Al3Ga4MgBa2 in C222, lead replacing gallium (Pb_Ga) (site 3 of 3), 1 in every 12 substituted
functional: PBEsol
substitution energy E_sub: 0.3 eV